Computed values

* Mn₃N [P6̄m2], (112̄0) surface plane, 6.4 Å film: PBEsol (remark: doubtful) surface energy σ 3.65 J/m²
* Sr2PdZn [R3m]: HSE06 (remark: doubtful) average electron speed at the Fermi level 5.480 10⁵ m/s
* wurtzite cadmium oxide, (112̄0) surface plane, 5.4 Å film: PBEsol+D3 surface energy σ 1.21 J/m²; vs measured: CdO (Fm-3m): mean surface energy 0.5 J/m² (rough surface enthalpy from heat of dissolution of powder, heat of solution calorimetry)
* NiCo₅PtFe₂ [Cm]: MACE-MPA-0 (machine-learned potential) compression modulus 193 GPa
* AlPt₇Ge₂ [I4/mmm], (100) surface plane, 7.9 Å film: r2SCAN N(E) within ~0.2 eV of EF 0.520 states/eV per atom
* Zn₃CdTe₄ [R3m], (112̄0) surface plane, 4.4 Å film: HSE06 ionization potential (IP) 5.93 eV
* Nb₂TaB₄ [Immm]: PBEsol reflectance (589 nm) 47.70 %, optical constant n at 589 nm 3.027, optical extinction coefficient at a wavelength of 589 nm 2.633, optical constant n at 193 nm 2.121, optical extinction coefficient at a wavelength of 193 nm 1.994
* Zn₃Ca₂Sr [P4/mmm], (110) surface plane, 5.2 Å film: r2SCAN average nearest-neighbor distance 2.992 Å, height difference between the highest and lowest nuclei in the film 3.046 Å, shortest interatomic contact 2.938 Å
* LiCsTeBr₂Cl₄ [C2]: HSE06 mixing energy relative to CsLiTeCl₆ and CsLiTeBr₆ in the P312 structure -1.914 meV atom⁻¹
* Mo₂Nb₆Ta [C2/m]: PET-OMat-S (machine-learned potential) lowest zone-center optical phonon frequency (negative if imaginary) 60.21 cm⁻¹
* BiSrNa [P6̄2m], (101̄0) surface plane, 14.4 Å film: PBEsol+D3(BJ) (remark: doubtful: it includes the strain energy of another functional's geometry) surface energy σ 0.84 J/m²
* ZrTiPd2Cu2Al2 [P-4m2], W substituting for Ti, 1 in 4: HISS N(E) within ~0.4 eV of EF 0.215 states/eV per atom
* Ag₄Au₃ [C2/m]: optB86b-vdW theoretical band gap 0.00 eV
* WFeO₄Cl [P4/nmm], freestanding sheet, 1 layer: r2SCAN (remark: not the ground state) E_vac − E_CBM 6.44 eV
* Ga₂Pd₃Ba [P6/mmm], Au_Pd defect, 1 in 18: PBEsol N(E) within ~0.4 eV of EF 0.362 states/eV per atom
* Pt₂Fe [I4₁/amd], (001) surface plane, 17.2 Å film: PBEsol N(E) within ~0.2 eV of EF 0.859 states/eV per atom, spin polarization around the Fermi energy -29.73 %, largest single-site spin moment (m_max) 3.324 Bohr magnetons